Computed values

rhombohedral Ba<sub>4</sub>Au<sub>3</sub> (space group R-3m)
functional: SCAN+rVV10
remark: doubtful: it includes the strain energy of another functional's geometry
ΔH<sub>f</sub>: -0.77 eV per atom